{"compound": "3C-silicon carbide", "space_group": "F-43m, cubic", "system": "defect pair of a vacant Si site and P on the Si site, minimum-energy configuration at every charge state", "method": "DD-r2SCAN", "remark": "the spin is unsure; not checked against measurements", "V_rel (q = 0) [Å^3]": -0.2, "(dE_f/dε_∥)_min over orientations, (001) biaxial strain, tension positive, q = 0 [meV/%]": -16, "upper bound over defect orientations of the formation energy change per unit tensile biaxial strain in the (001) plane, defect charge 0 [meV/%]": 13, "minimum ∂E_form/∂ε over orientations, uniaxial tension along [110] with lateral relaxation, charge state 0 [meV/%]": -19, "rate of change of the formation energy with uniaxial-stress tensile strain along [110], q = 0, highest value over orientations [meV/%]": 8}